When a (100)-oriented Mg$_{2}$Zn$_{3}$SSe$_{4}$ surface (Imm2) (d$_{slab}$ = 8.0 Å) is calculated with r²SCAN+D3(BJ), the calculated minimum vertical band gap is 2.740 eV.
We ran vdW-DF3-opt1 on Pd2AuTe6 (P-31m, #162) and found that its calculated E$_{gap}$ is 0.00 eV.
We ran GGA-PBEsol on Hf substituting for Sc in Sc3GaO6 (R-3) (1 in 12) and found that its substitution energy is 1.92 eV.
We ran HSE on the (110) surface of KO (Cmce) (7.2 Å film) and found that its average nearest-neighbor distance ⟨d$_{NN}$⟩ is 2.028 angstrom, its extent of the slab's atomic coordinates along the surface normal is 5.802 angstrom and its shortest nearest-neighbor distance is 1.485 angstrom.